Calculated properties

compound, symmetry, case, theory, remark, result
Sc substituting for Cu at the Σ5 (210)[001] symmetric tilt grain boundary in fcc Cu, -, "one Sc atom per 0.14 nm² of boundary, pulled along its normal at 0 K with the lateral lattice held, 30-site bicrystal 3.6 Å across at its narrowest with boundaries 12 Å apart", PBEsol, not checked against measurements; usually a few % past an instability, theoretical tensile strength from the maximum of the normal stress–strain curve 13.0 GPa
cubic Y₂O₃, "Ia3̄, cubic", "Zr_{Y}-Si_{Y} pair, charge +1, spin 1/2, on the Y site with 6 O at a mean 2.28 Å and the Y site with 6 O at a mean 2.28 Å, about C1 symmetry, nucleus: Zr with 6 O at 2.05 to 2.76 Å, part of the defect and with the most spin", PBEsol on HSE06 geometries, not checked against measurements; this charge is never the stable one, ⁹¹Zr quadrupole coupling constant CQ -52.8 MHz
"Cl-adsorbed Si(111) (θ = 5.2 Cl/nm², clean starting surface: 2×2 with adatoms and rest atoms)", -, "reaction Cl(g) → Cl(surface), A = 1.53 nm² per surface cell", HSE06//r2SCAN+rVV10, "r2SCAN+rVV10 missed its lab check on metals; a rebuilt layer, which a real surface needn't reach", "integral reaction energy at this coverage, averaged from zero coverage -3.89 eV"
amorphous InGaZnO_x (In/Ga/Zn molar ratio 1/4/1), -, "Ga atom (bonded to 4 O; 2.58 Å from the defect) at an O vacancy holding two H (charge +2; as one H on metal and a hydroxyl; the missing O was bonded to 1 In, 1 Ga and 1 Zn; nearest metals Ga at 2.1 Å, Zn at 2.2 Å, In at 2.7 Å, Ga at 2.8 Å and Zn at 3.1 Å)", LAK on r2SCAN geometries, such values missed their lab check; a learned potential made the glass, C_Q(⁷¹Ga) 22.4 MHz
glassy Ga₂O₃, -, "O atom (bonded to 3 Ga at 1.83 to 1.95 Å), quenched sample no. 6, free of defects", HSE06 on r2SCAN geometries, such values missed their lab check; a learned potential made the glass, oxygen-17 quadrupolar coupling C_Q 5.13 MHz
amorphous ternary oxide containing indium and gallium in a mole ratio of 1 to 1, -, "O atom (bonded to 2 In and 2 Ga; 2.86 Å from the defect) at interstitial H (charge -1; as H on metal; nearest metals In at 1.8 Å, In at 2.1 Å, Ga at 2.7 Å, In at 3.2 Å and Ga at 3.4 Å)", r2SCAN, "not checked against measurements; a learned potential made the glass; usually not the lowest form at this charge; includes a lasting rearrangement of the glass; without the cell's charged background, about 0.2 eV higher per unit of positive charge; with the core hole its sign may differ", initial-state ΔBE(O 1s) vs. the O mean in the defect-free film -0.36 eV; initial-state O 1s core-level shift (CLS) from the same atom's binding energy in the pristine structure 0.03 eV
GaN, -, "O_{N}-Fe_{Ga} pair, charge +1, spin 5/2, about Cs symmetry, nucleus: Ga with 4 N at 1.94 to 1.95 Å, 3.2 Å from the atom with the most spin", HSE06, the isotropic part lacks core polarization, A_iso(⁶⁹Ga) 5.73 MHz; Ga-69 dipolar hyperfine constant A_dip (A∥ = A_iso + 2A_dip) 1.29 MHz
gaseous Ru(acac)2(CO)2, -, name: bis(acetylacetonato)dicarbonylruthenium, G0W0@ωB97X-D3(BJ)//ωB97X-D3(BJ), not checked against measurements, "binding energy of occupied level 31, counted from the highest, with levels of like energy grouped 22.5 eV; binding energy of occupied level 32, counted from the highest, with levels of like energy grouped 23.8 eV; binding energy of occupied level 33, counted from the highest, with levels of like energy grouped 24.5 eV; binding energy of occupied level 34, counted from the highest, with levels of like energy grouped 31.3 eV; binding energy of occupied level 35, counted from the highest, with levels of like energy grouped 34.6 eV"
α-Al₂O₃(0001) bearing 15.3 bridging OH per nm² (hydroxylated), -, "reaction O-SiH2(NEt2)* + H2O → O-SiH2(OH)* + HNEt2 (co-reactant's ligand exchange; following O-H* + SiH2(NEt2)2 → O-SiH2(NEt2)* + HNEt2; the grafted Si is bonded to one O of the surface), lateral cell size 1.37 nm²", r2SCAN+rVV10, -, "computed E_LUMO − E_HOMO of the thin slab before the step (surface states counted) 4.63 eV; computed thin-slab band gap including surface states at the transition state 5.00 eV; computed band gap of the thin slab after the reaction step (surface states included, any gas-phase product removed) 5.24 eV"
4H-SiC, P63mc, "B on C's site next to S on C's site, 4H polytype, charge 0, spin 1/2, on the hexagonal site of C and the quasi-cubic site of C, about C1 symmetry, nucleus: Si with 4 C at 1.88 to 1.90 Å, 2.73 Å from the atom with the most spin", r2SCAN on HSE06 geometries, probably depends on the cell's size; the isotropic part lacks core polarization, isotropic ²⁹Si hyperfine parameter A_iso 5.82 MHz; axial spin-dipolar term b of the ²⁹Si A-tensor (A∥ = a_iso + 2b) -2.25 MHz
second transition state of the wet acid etch step breaking the Si-N bond of the silicon nitride cluster Si(NH₂)₂(OH)-NHSiH₃ with H₃O⁺ in water, -, "4 further explicit waters, etchant at 1 mol/L, associative path; at this point: H transfer", ωB97M-V/SMD//B3LYP-D4, -, Si-N Wiberg bond order (bond to the leaving group) 0.75; IAO atomic charge at the Si centre 1.77 e; IAO charge q(N) of the leaving atom -1.19 e
β-Si3N4(0001) with 6.0 NH2 and 6.0 NH per nm², -, "reaction N-H* + N-ZnEt* → (N)2Zn* + C2H6 (later ligand exchange; following N-H* + ZnEt2 → N-ZnEt* + C2H6; the grafted Zn is bonded to one N and one NH2 of the surface), 1.50 nm² cell", RPBE//r2SCAN+rVV10, not checked against measurements; may be largely strain, "energy of reaction including desorption of the gaseous product 0.03 eV; energy change to the adsorbed products, before desorption 0.18 eV; desorption energy of the gaseous byproduct -0.15 eV"
"Ru(0001), with a quarter layer of O in hcp hollows (2×2)", -, "surface Ru atom (bonded to O and 9 Ru, and to Br of the adsorbate; 1.1 Å below the adsorbate-free surface's top heavy atom; one of 3 alike) beside reacted TiBr4 (split into Br3Ti (on O and Ru) and Br (on Ru)), coverage 0.99 per nm²", RPBE ΔSCF on r2SCAN+rVV10 geometries, "its lab check passed, but had no case like this; other products may be lower", "Ru 3d5/2 binding energy (referenced to the Fermi level, calibrated to one measured line) 280.18 eV; Ru 3d5/2 binding energy shift relative to the substrate peak 0.18 eV"
unsupported (001) nanosheet comprising 6 cationic layers of orthorhombic Pca21-ZrO₂, -, "P along c, 1×2 supercell, 2 × (OH⁻ on the P+ face, H⁺ on the P− face), 1 Nb_Zr and 1 N_O per 53 Å² cell, dopants in the central layers", r2SCAN on r2SCAN+rVV10 geometries, not checked against measurements, "energy of solution of Nb from monoclinic NbON, releasing monoclinic ZrO₂ 0.489 eV per Nb"
reaction 1/2 [ScBr3]2(g) + 5/2 SiH3N(CH3)2(g) → ScSi(s) + 5/2 CH3NCH2(g) + 3/2 SiBr2(g) + 5 H2(g), -, -, CCSD(T) with measured sublimation enthalpies and rev-vdW-DF2's formation energy of the solid, -, reaction enthalpy at 298 K 6.83 eV
SiH₃CH₃ on Si-terminated tetragonal WSi₂(112) with 16.9 preadsorbed F atoms per nm², -, lateral cell area: 1.24 nm², r2SCAN+rVV10//rev-vdW-DF2, the same calculation in rev-vdW-DF2 missed its lab check on clean surfaces; the surface itself rearranges; the layer rearranges into a lower form than its reference; the layer has a lower arrangement that the search missed; may include a further rebuilding of the surface, Ead (negative = bound) -0.34 eV; adsorption energy difference from the bare surface (positive if weaker) -0.02 eV
BAs (F-43m) with 3.12% of the B atoms replaced by Si (1.1×10²¹ cm⁻³), -, "neutral dopants on a regular lattice, r2SCAN cell of the dopant-free crystal, SOC off", TASK on r2SCAN geometries, the same calculation in HSE06 missed its lab check, "optical effective mass for the same electron doping modeled by a rigid Fermi-level shift in the undoped host 0.347 mₑ; unscreened plasma frequency ħω_p (rigid-band model of the undoped host, same electron density) 2.13 eV"
clean Ge(001)-2x1, -, "reaction SnCl2(g) → SnCl2* (addition to dangling bonds; the Sn atom bridges the two sites) at the two atoms of one dimer (bare Ge and bare Ge), lateral cell area of 2.56 nm²", RPBE//r2SCAN+rVV10, not checked against measurements; one of the step's bonds has already formed, adsorption energy before reaction (negative if bound) 0.02 eV
α-cristobalite SiO2(101) with 4.9 single silanols per nm², -, "reaction O-H* + SiI4 → O-SiI3* + HI (first ligand exchange), 1.63 nm² cell", r2SCAN+rVV10, -, length of the newly formed Si–O bond in the product 1.61 Å
RhSi, "Pnma, orthorhombic", "migration of the iodine interstitial, parallel to [010], the direction of highest diffusivity, in I2 gas at 1 bar, treated as a dilute solid solution with no compound phases, at equilibrium I replaces one Si and pushes it off its site", r2SCAN+rVV10 + harmonic transition-state theory on rescaled r2SCAN geometries and vibrations, "not checked against measurements; the lowest interstitial has a host atom off its site, which may take a high barrier to reach; the small cell strains the interstitial, raising its energy; the small cell strains the saddle, raising its energy; one saddle of the network is mostly a move of host atoms, with an assumed prefactor; a lower path may have been missed", common logarithm of the permeability coefficient in atoms per metre per second at 100 °C -101.8; common logarithm of the permeability coefficient in atoms per metre per second at 400 °C -49.0; common logarithm of the permeability coefficient in atoms per metre per second at 800 °C -24.4
AlN, -, "V_{N}-Y_{Al} pair, charge 0, spin 1/2, about Cs symmetry, nucleus: Al with 3 N at 1.86 to 1.93 Å, 2.98 Å from the atom with the most spin, mean of 2 alike", DD-PBE0 on HSE06 geometries, the isotropic part lacks core polarization, a_iso(²⁷Al) 29.6 MHz; ²⁷Al dipolar hyperfine coupling b (A∥ = a_iso + 2b) 6.22 MHz
amorphous ternary oxide containing gallium and zinc in a mole ratio of 1 to 1, -, "Zn atom (bonded to 4 O at 1.88 to 2.13 Å), quenched sample no. 5, free of defects", HSE06 on r2SCAN geometries, such values missed their lab check; a learned potential made the glass, ⁶⁷Zn NQCC (C_Q) 31.3 MHz
pristine In₀.₅Ga₀.₅As(110), -, "etch step *Ga + *AsH2 + HCl(g) → *Ga-Cl + AsH3(g) (HCl turning AsH2 into AsH3, with its Cl going to Ga; once the site has reacted with 2 HCl), 1.46 nm² slab model", transition-state theory on HSE06-D3(BJ)//r2SCAN+rVV10, not checked against measurements; a barrierless path may exist; a lower path may exist; the alloy is an ordered stand-in, log base 10 of the number of barrier crossings per second per open site from the gas at 250 °C and 1 Torr 0.7; log base 10 of the number of barrier crossings per second per open site from the gas at 600 °C and 1 Torr 1.8; common logarithm of the rate coefficient in s⁻¹ for crossing the barrier from the adsorbed state at 25 °C -1.3; common logarithm of the rate coefficient in s⁻¹ for crossing the barrier from the adsorbed state at 250 °C 5.0; common logarithm of the rate coefficient in s⁻¹ for crossing the barrier from the adsorbed state at 600 °C 8.3
"ZrO₂:Zn (Pca2₁, 3.12% cation-site substitution, 1.56% of O sites vacant for charge balance)", -, "(001) film, 0% biaxial strain, one Zr₃₁ZnO₆₃ SQS, lowest-barrier unconstrained switching path found, 32 f.u.", r2SCAN+rVV10, not checked against measurements, ferroelectric switching barrier 26.8 meV per formula unit